First-principles data

Compound, Symmetry, Case, Method, Remark, Result
freestanding (100)-oriented monoclinic HfO2 (P21/c) thin film with a thickness of 6 cation layers, -, with 1 HF taken up on each face per 27 Å² cell, HSE06 on r²SCAN+rVV10 geometries, not checked against measurements; sensitive to the arrangement of H; the k-mesh can miss a band edge, VBM depth below the mean vacuum level of the two faces 9.11 eV; electron affinity averaged over both surfaces 3.32 eV; computed energy band gap (counting any surface states) 5.8 eV
rutile TiO2 with 2 Ga for Ti and 1 O vacancy in 8 formula units, -, "lowest arrangement found, stress-free, space group P1", DD-PBE0 on r²SCAN+rVV10 geometries, not checked against measurements, computed energy band gap 3.5 eV
anatase TiO2 with 4 Ge for Ti in 8 formula units, -, "one quasi-random cell, stress-free, space group P2221, the ideal anatase cell's axes a ≤ b", PBEsol, the same calculation in PBEsol on the r2SCAN+rVV10 structure missed its lab check, "clamped-ion permittivity ε∞,a 5.32; high-frequency dielectric constant along b 5.32; high-frequency dielectric constant along c 5.24"
clean (0001)-oriented ruthenium surface, -, "one impact of a neutral 25 eV Ar atom, incident along the normal, aimed at a point 0.1 Å from the highest Ru atom, on a line that passes 0.10 Å from Ru at the top and 1.48 Å from Ru 2.0 Å below the top, slab at 0 K, depths below the host's highest atom, negative above it", r²SCAN molecular dynamics, "one trajectory, not a mean", projectile depth at 41.8 fs -1.85 angstrom; projectile depth at 53.3 fs -2.50 angstrom; projectile depth at 64.5 fs -3.14 angstrom; projectile depth at 75.5 fs -3.77 angstrom
CF3COOH on the 0.5 ML threefold-O (2×1) precovered W(110) surface, -, "coverage 0.88 per nm², intact", vdW-DF2, -, minimum C-W distance between adsorbate C and surface W 2.27 angstrom
splitting of chemisorbed SiH2I into adsorbed SiH2 and an iodine adatom on Si-terminated WSi2(112) with the tetragonal structure, -, -, harmonic transition-state theory on r²SCAN+rVV10//rev-vdW-DF2, "the same calculation in rev-vdW-DF2 missed its lab check on barriers; no saddle, as the path falls straight to the products", "base-10 logarithm of the forward reaction rate constant in s⁻¹ at 200 °C 10.1; base-10 logarithm of the forward reaction rate constant in s⁻¹ at 300 °C 10.4; base-10 logarithm of the forward reaction rate constant in s⁻¹ at 400 °C 10.6; log₁₀(k_−1/s⁻¹), reverse step, per site with θ = 1 for each reacting adsorbate, T = 300 °C 4.7"
"Mo (110), bare", -, "bis(dimethylamino)dimethylsilane adsorbed, 1.12 nm² cell", transition-state theory on r²SCAN+rVV10, crowded by its periodic images, "Arrhenius activation energy of molecular desorption at 250 °C 1.86 eV; log10 of the attempt frequency for molecular desorption in s⁻¹ at 250 °C 21.4; 150 °C rate constant for desorption as the intact molecule, as log10(k/s⁻¹) -0.8; 250 °C rate constant for desorption as the intact molecule, as log10(k/s⁻¹) 3.5; 350 °C rate constant for desorption as the intact molecule, as log10(k/s⁻¹) 6.3; 450 °C rate constant for desorption as the intact molecule, as log10(k/s⁻¹) 8.4"
amorphous In-Ga-Zn oxide (In:Ga:Zn = 3:1:2), -, "Ga atom (bonded to 4 O; 3.78 Å from the defect) at interstitial H (charge +1; as a hydroxyl; nearest metals In at 2.6 Å, In at 2.7 Å, In at 2.7 Å, Zn at 2.9 Å and Ga at 3.0 Å)", HSE06 on r²SCAN geometries, such values missed their lab check; a learned potential made the glass; the structure isn't a minimum in HSE06, ⁷¹Ga quadrupolar coupling constant C_Q 22.0 MHz
a free-standing (100) film of 6 cation layers cut from antipolar orthorhombic (Pbca) Hf0.5Zr0.5O2, -, "indexed on a 10.0 × 5.2 × 5.1 Å cell, Hf and Zr in alternate planes, with 2 × (O replaced by NH) on each face per 27 Å² cell", HSE06 on r²SCAN+rVV10 geometries, this method missed its lab check; sensitive to the arrangement of H; the k-mesh can miss a band edge, ionization energy (IE) from the bulk VBM to the mean vacuum level of the two faces 6.98 eV
α-cristobalite SiO2(101) with 4.9 Si-H per nm², -, "etch step (*O)3SiH + HF(g) + HF(g) → (*O)3SiF + HF(g) + H2(g) (HF replacing H, with a second HF as the proton's relay), 1.63 nm² cell", transition-state theory on rev-vdW-DF2//r²SCAN+rVV10, r2SCAN+rVV10 missed its lab check on barriers, log10(k/s⁻¹) for barrier crossing from the adsorbed state at 25 °C -9.9; log10(k/s⁻¹) for barrier crossing from the adsorbed state at 250 °C -0.7; log10(k/s⁻¹) for barrier crossing from the adsorbed state at 600 °C 4.1
"NiSi (MnP-type) (010) plane, no roughness or adsorbates", -, primitive surface cell, r2SCAN, -, top-layer relaxation (negative inward) -6.0 %
gaseous SiF3(NSi2H6), -, NSi2H6: disilylamido, PBE0-D3(BJ), -, "permanent electric dipole moment 2.11 D; HOMO eigenvalue -8.49 eV; computed HOMO-LUMO energy gap 7.78 eV; ZPE 176.4 kJ mol⁻¹; standard absolute molar entropy, 298 K 415 J/(mol K); wavenumber of the strongest IR-active mode in the harmonic approximation 915 1/cm"
reaction Al(CH3CH(CH2)CH3)(iPr-amd)* → Al(iPr-amd)* + CH3CH(CH2)CH3* on Al-terminated θ-CuAl2(001), -, "iPr-amd: N,N'-diisopropylacetamidinate", r²SCAN+rVV10//rev-vdW-DF2, this method puts whole depositions too far uphill, reaction energy at infinite separation of the adsorbed species 0.21 eV
NaAlGe, P4/nmm, r2SCAN structure, LAK, -, ballistic conductance per unit area across the (001) plane 0.0181 ×10¹⁵ S/m²; ballistic conductance per unit area across the (100) plane 0.0933 ×10¹⁵ S/m²; ballistic conductance per unit area across the (110) plane 0.103 ×10¹⁵ S/m²; ballistic conductance per unit area across the (101) plane 0.0836 ×10¹⁵ S/m²; ballistic conductance per unit area across the (111) plane 0.0965 ×10¹⁵ S/m²
isolated slab with 7 metal-atom layers built from bulk P42/nmc ZrO2 in the (112) orientation, -, "indexed on a 3.6 × 3.6 × 5.2 Å cell, bare", r²SCAN+rVV10, not checked against measurements, avg. bond length of surface O (CN = 2) 2.04 angstrom; mean Bader charge of 2-coordinate oxygen at the surface -1.26 e; avg. bond length of surface O (CN = 3) 2.13 angstrom; mean Bader charge of 3-coordinate oxygen at the surface -1.32 e
Si dangling bond (backed by two Si and one O) with added Br near the interface of HfO2/SiO2 on Si(001), -, "0.6 Å into the Si from interface 1, the upper (001) face of Si against SiO2", r2SCAN, one site in one model; shallow levels aren't counted; a lower structure may be missing, charge state of lowest formation energy over the whole Si band gap 0.00 e